Simulation summary

Within PET-MAD-S 1.6 (machine-learned potential), In2PSb (space group Ima2) is found to have a bulk modulus B_0 of 52 GPa.
Within HSE06, BaGaHSn (112̄0) (space group P3m1, No. 156) (11.3 Å thick layer) is found to have a theoretical electronic band gap of 0.76 eV.
A substitutional vanadium impurity at the Ru site in orthorhombic B₂Ru (on 1 of 8 sublattice sites) was studied in BLYP, where its near-Fermi-level density of states (DOS, window half-width ≈ 0.4 eV) equals 0.211 states/eV per atom.
Within r²SCAN, a substitutional Cl impurity at the S site (Cl_S) (next to 3 Sn) in S₄Se₄Sn₃W (space group R3m, No. 160) (on 1 of 8 sublattice sites) is found to have a substitution energy of -1.33 eV.
Within HSE06, neutral antisite Cr on the Nb sublattice (Cr_Nb) (site 3 of 3) in CrNb₅ (space group Cmmm, No. 65) (24-atom host supercell) is found to have a near-Fermi-level density of states (DOS, window half-width ≈ 0.4 eV) of 0.994 states/eV per atom.
Within HSE06, Ge substituting for In (site 1 of 4) in In2Ga2P3As (space group Pm) (1 in 8) (remark: doubtful) is found to have a cell spin magnetic moment of 0.000 μ_B and a maximum atom-resolved spin moment of 0.000 μ_B.
Within HSE06, Pd₃Sc₂Y (110) (space group P4/mmm, No. 123) (7.1 Å thick layer) is found to have a theoretical electronic band gap of 0.00 eV.
Within LDA, AsCuTe₃ (010) (space group Cmc2₁, No. 36) (9.3 Å thick layer) (remark: doubtful: it includes the strain energy of another functional's geometry) is found to have a surface energy of 0.34 J/m^2.
PtSbSe (112̄0) (space group P3m1, No. 156) (7.8 Å thick layer) was studied in BEEF-vdW, where its near-Fermi-level density of states (DOS, window half-width ≈ 0.2 eV) equals 0.306 states/eV per atom.
Cl₆IRb (space group R3̄m, No. 166) was studied in AM05, where its volume per atom equals 32.1 A^3/atom.
HfRhRuZr (110) (space group F4̄3m, No. 216) (9.1 Å thick layer) was studied in HISS+SOC, where its near-Fermi-level density of states (DOS, window half-width ≈ 0.2 eV) equals 0.356 states/eV per atom.
Au₃BaGe (100) (space group I4mm, No. 107) (11.9 Å thick layer) was studied in AM05 (remark: doubtful: it includes the strain energy of another functional's geometry), where its surface energy equals 0.90 J/m^2.
Within PBEsol, Ge₆Se₅SnTe₂ (space group Imm2, No. 44) is found to have a volume per atom of 23.9 A^3/atom.
Within r²SCAN, Ta substituting for Nb in Ba2FeNbO6 (space group Fm-3m) (1 in 4) (remark: not the ground state) is found to have a cell spin magnetic moment of 20 μ_B and a maximum atom-resolved spin moment of 4.123 μ_B.
GeIr (110) (space group Pnma, No. 62) (7.5 Å thick layer) was studied in HSE06 (remark: doubtful: it includes the strain energy of another functional's geometry), where its surface energy equals 1.97 J/m^2.
Cu substituting for Co in NaH3Co2Mo2O10 (space group C2/m) (1 in 4) was studied in HSE06, where its theoretical largest eigenvalue gap in the neighborhood of the Fermi level equals 3.200 eV, its theoretical gap between the highest occupied and lowest unoccupied levels equals 3.200 eV, its cell spin magnetic moment equals 10 μ_B and its maximum atom-resolved spin moment equals 2.724 μ_B.
Within r²SCAN, V2FeGa (space group Ama2) is found to have a near-Fermi-level density of states (DOS, window half-width ≈ 0.2 eV) of 0.609 states/eV per atom, a shear modulus (VRH average) of 107.0 GPa, an aggregate Young's modulus Y (VRH) of 274.2 GPa, a Poisson's ratio (Voigt–Reuss–Hill average) of 0.281, a polycrystalline longitudinal sound velocity of 6.780 km s⁻¹ and a polycrystalline shear wave velocity of 3.740 km s⁻¹.
Within r²SCAN, a substitutional Zr impurity at the Ta site (Zr_Ta) in Nb₄Si₅Ta₂ (space group C2/c, No. 15) (on 1 of 8 sublattice sites) is found to have a near-Fermi-level density of states (DOS, window half-width ≈ 0.4 eV) of 0.468 states/eV per atom.
O₈Ru₃Sr₂ (110) (space group C2/m, No. 12) (10.8 Å thick layer) was studied in HSE06 (remark: doubtful: it includes the strain energy of another functional's geometry), where its surface energy equals 0.87 J/m^2.
Within r²SCAN, La3Co2Si2N3 (space group I4/mmm) is found to have a theoretical electronic band gap of 0.00 eV.
Within LDA, Ag₂GaS₃ (010) (space group Cc, No. 9) (12.0 Å thick layer) is found to have a near-Fermi-level density of states (DOS, window half-width ≈ 0.2 eV) of 0.672 states/eV per atom.
Within r2SCAN+rVV10, CoTa₂ (100) (space group I4/mcm, No. 140) (12.1 Å thick layer) is found to have a vacuum work function of 3.71 eV.
Within PBEsol+D3, a substitutional Au impurity at the Mg site (Au_Mg) in AgInMg₂Se₄ (space group I4̄2m, No. 121) (with 6.25% gold) (remark: doubtful: the moment doesn't fit the electron count, so bands are partly filled on this k-mesh) is found to have a cell spin magnetic moment of 0.735 μ_B and a maximum atom-resolved spin moment of 0.154 μ_B.
Na substituting for Rb in Rb2KVOF5 (space group I4mm) (1 in 6) was studied in PBEsol (remark: doubtful: the result may have an error that comes from the set-up or the analysis), where its average distance from the impurity site to the 12 nearest atoms equals 3.023 Å.